First-principles data

Q: What does PET-OMat-S (machine-learned potential) give for Rb₂NaInCl₄ in P2/m?
A: The lowest optical phonon frequency at Γ (imaginary shown as negative) is 33.09 cm^-1.

Task: estimate the r²SCAN result for PtCo₂Pd in P4mm (with the lattice vectors of FeCo₂Pd) (remark: doubtful: it relaxed to a cell whose proportions differ from the given one's by over 8%).
Answer: lowest optical phonon frequency at Γ (imaginary shown as negative) 118.4 cm^-1

Q: What does PET-OMat-S (machine-learned potential) give for ω-Nb?
A: The lowest optical phonon frequency at Γ (imaginary shown as negative) is -169.4 cm^-1.

Q: What does r²SCAN+D3(BJ) give for CuBC₄N₄ in P4̄3m ((111) in-plane biaxial strain of +1.2%)?
A: The lowest optical phonon frequency at Γ (imaginary shown as negative) is 80.21 cm^-1, the orientationally averaged electronic relative permittivity ε_r,∞ is 3.129, the orientationally averaged refractive index in the long-wavelength limit is 1.769 and the n_e − n_o is -0.018.

Task: estimate the PET-OMat-S+D3(BJ) (machine-learned potential) result for CTe₂ in Pa3̄ (P = 3 GPa).
Answer: lowest optical phonon frequency at Γ (imaginary shown as negative) 15.26 cm^-1

Q: What does SevenNet-0 (machine-learned potential) give for CrB-type NbB ((001) biaxial strain, ε_∥ = +1.6%, ε_⊥ = 0)?
A: The lowest optical phonon frequency at Γ (imaginary shown as negative) is 107.0 cm^-1.

Q: What does rVV10 give for AuTlBr₄ in C2/m ((010) in-plane biaxial strain of -2.25%)?
A: The lowest optical phonon frequency at Γ (imaginary shown as negative) is 38.50 cm^-1.

Task: estimate the r²SCAN result for SrO₂ in C2/c ((001) in-plane biaxial strain of -1.5%).
Answer: lowest optical phonon frequency at Γ (imaginary shown as negative) 107.4 cm^-1, average κ_L at 300 K 3.721 W/(m K) and average κ_L at 300 K (isotopically pure) 3.726 W/(m K)

Q: What does Stillinger-Weber (force field) give for Cd₂Zn₂S₃Te in R3m ((0001) in-plane biaxial strain of -3%)?
A: The lowest optical phonon frequency at Γ (imaginary shown as negative) is 46.82 cm^-1.

Task: estimate the PBEsol result for Mg₂Cd₂SSe₃ in P3m1 ((112̄0) in-plane biaxial strain of +2%).
Answer: lowest optical phonon frequency at Γ (imaginary shown as negative) 31.43 cm^-1

Task: estimate the PBEsol result for LaBiO₃ in R3̄ (P = 2 GPa).
Answer: lowest optical phonon frequency at Γ (imaginary shown as negative) 102.8 cm^-1, orientationally averaged electronic relative permittivity ε_r,∞ 5.621, orientationally averaged refractive index in the long-wavelength limit 2.371 and n_e − n_o -0.082

Q: What does PBEsol give for Pb₅SnS₂Te₄ in Pm ((100) biaxial strain, ε_∥ = -3.6%, ε_⊥ = 0)?
A: The lowest optical phonon frequency at Γ (imaginary shown as negative) is 32.09 cm^-1.

Task: estimate the PET-MAD-S 1.6 (machine-learned potential) result for LaAu4Ag2 in I4/mmm.
Answer: lowest optical phonon frequency at Γ (imaginary shown as negative) 49.24 cm^-1

Task: estimate the PBEsol result for SnPtO4 in I41md.
Answer: lowest optical phonon frequency at Γ (imaginary shown as negative) -51.06 cm^-1

Q: What does r²SCAN give for Ti₂Ge₂O₇ in C2/m (with the lattice vectors of Ti₂Si₂O₇) (remark: doubtful: it relaxed to a cell whose proportions differ from the given one's by over 8%)?
A: The lowest optical phonon frequency at Γ (imaginary shown as negative) is -168.5 cm^-1.

Q: What does LDA give for CsAgO₂ in C2/c?
A: The lowest optical phonon frequency at Γ (imaginary shown as negative) is 53.76 cm^-1.